Computed values

In2AlP2As (Imm2), -3% uniaxial strain along [010], other dimensions held | DFT (PBEsol) (remark: doubtful) | ε(0): 13.1
GeSi2 (Imma, No. 74), P = 1.5 GPa | PBE0@PBE | calculated energy band gap: 1.60 eV